compound, symmetry, system, theory, migration barrier in the (0 0 1) plane [eV], upper-bound migration barrier for 3D percolation [eV]
La2O3, P-3m1, "W migration by the interstitial mechanism, hexagonal, charge +2", DFT (r2SCAN), 2.10, 3.05